First-principles data

Ta5Ge3 (I4/mcm, no. 140), (101) surface plane, top layer Ta, then Ge
functional: r2SCAN
work function Φ: 4.22 eV

zinc-blende ZnS, diffusion of interstitial oxygen, q=-2
functional: r2SCAN
remark: this method missed its lab check
migration barrier in all three dimensions: 1.76 eV

strontium stannate (Cmcm, no. 63), strontium self-interstitial (Sr_i), at the defect's most favorable μ limit
functional: r2SCAN with HSE06 band edges
remark: further charges may be stable
E_form (EF at midgap): 6.49 eV

wurtzite ZnO (P63mc), Sn on Zn's site next to a vacancy of O
functional: HSE06
complex binding energy (energy cost of separating the pair) for Sn_Zn (q = +2) + V_O (q = 0) -> (Sn_Zn–V_O) (q = +2): 1.09 eV

silicon ditelluride (I-42d, no. 122), (101) surface plane, top layer a half layer of Te, then Te and Si, from the bulk band edges
functional: HSE06
ionization potential: 5.87 eV

MgHf5N6 (C2/m, no. 12), (131) surface plane, top layer MgHf5N6, then MgHf5N6
functional: r2SCAN
work function Φ: 1.94 eV

TiO2, O migration by the vacancy mechanism, anatase, charge +2
functional: CCSD(T) embedded in RPA+
remark: not checked against measurements
migration barrier for the second-shortest hop (2.79 Å): 1.35 eV

zinc aluminum telluride (I-4, no. 82), aluminum self-interstitial (Al_i)
functional: r2SCAN+rVV10 with HSE06 band edges
number of singly occupied orbitals in the +3 charge state: 0.00
number of singly occupied orbitals in the +1 charge state: 0.00
number of singly occupied orbitals in the 0 charge state: 1
number of singly occupied orbitals in the -1 charge state: 0.00

ZnZr(SO4)3 (R3c), (11-20) surface, ending in 4 O over S and S, from the bulk band edges
functional: r2SCAN
E_vac − E_CBM: 5.10 eV

potassium molybdate (C2/m, no. 12), (001) surface plane, top layer 2 O, then KMo
functional: r2SCAN
mean in-plane tensile surface stress: 0.1 N/m

Na3POS3 (Cmc21), (110) surface, ending in NaS over NaS and PO, from the bulk band edges
functional: r2SCAN
ionization potential: 5.67 eV

apatite-type strontium fluorovanadate, oxygen-site vacancy (v_O), lattice site 6h, frac. coords 0.53 0.13 0.25, in the growth limit where the defect forms most readily
functional: r2SCAN with HSE06 band edges
remark: further charges may be stable
defect formation energy at the valence band maximum (q = +2): -6.53 eV
defect formation energy at the valence band maximum (q = +1): -2.93 eV
defect formation energy at the valence band maximum (q = 0): 1.08 eV

Ag2MgSnS4 (P-42m, no. 111), magnesium on the silver site (MgAg), at the defect's most favorable μ limit
functional: r2SCAN with HSE06 band edges
remark: further charges may be stable
defect formation energy at the valence band maximum (q = +1): -0.52 eV

SCBO (I-42m, no. 121), (103) surface plane, top layer O, then Cu, from the bulk band edges
functional: r2SCAN
E_vac − E_CBM: 3.13 eV

ordered Sn0.875Ge0.125O2 (Immm, no. 71), neutral tin-site vacancy (VSn), Wyckoff position 4j (0.5, 0, 0.38), Sn-rich limit
functional: r2SCAN
ΔEf: 12.09 eV

monoclinic zirconia (P21/c, no. 14), fluorine atom occupying an oxygen lattice site adjacent to a zirconium-site vacancy (FO–VZr)
functional: r2SCAN
remark: F_O–v_Zr can rearrange into a lower defect
lowest energy found at a separation of 4.91 Å relative to the nearest-neighbor pair (charge state -3): 0.91 eV
lowest energy found at a separation of 5.02 Å relative to the nearest-neighbor pair (charge state -3): 0.90 eV

Sr2Zn2Sb2O (P63/mmc, no. 194), (11-20) surface plane, top layer Sr2Zn2Sb2O, then Sr2Zn2Sb2O, from the bulk band edges
functional: HSE06
ionization potential: 3.88 eV

alpha-lanthanum scandium borate, (001) surface plane, top layer O, then O and B, from the bulk band edges
functional: HSE06
E_vac − E_CBM: 1.46 eV

dibarium silicide (Pnma, no. 62), barium-site vacancy (VBa), Wyckoff 4c, x = 0.02, y = 0.25, z = 0.17, in the chemical potential limit that most favors the defect
functional: r2SCAN with HSE06 band edges
remark: further charges may be stable
defect formation energy at the valence band maximum (q = +2): 1.93 eV
defect formation energy at the valence band maximum (q = +1): 2.01 eV
defect formation energy at the valence band maximum (q = 0): 1.93 eV
defect formation energy at the valence band maximum (q = -1): 1.94 eV
defect formation energy at the valence band maximum (q = -2): 1.96 eV

NdAgPb (P63mc, no. 186), (10-12) surface plane, top layer a half layer of Ag, then Pb and 2 Nd and, on the other side, top layer a half layer of Ag, then Pb
functional: r2SCAN
surface energy averaged over both terminations: 0.98 J m⁻²
average tensile surface stress (τ11 + τ22)/2: 0.7 N/m

C14H20CoCuN4O12 (P-1, no. 2), (10-2) surface plane, top layer a half layer of H2O2, then H, from the bulk band edges
functional: HSE06
E_vac − E_CBM: 3.52 eV

monoclinic gallium oxide, iron atom occupying a gallium lattice site adjacent to a magnesium atom occupying a gallium lattice site (FeGa–MgGa)
functional: PBE0
(0/+) CTL above the VBM: 1.02 eV
acceptor ionization energy (-/0): 1.56 eV

Y4IrIn (F-43m), (111) surface, ending in 3 Y over IrIn3
functional: r2SCAN
work function Φ: 3.44 eV

MoPt3Si4 (Pnma, no. 62), (101) surface plane, top layer Pt (out of Pt2Si), then PtSi (out of Pt2Si) and Pt2Si2
functional: r2SCAN
work function Φ: 4.94 eV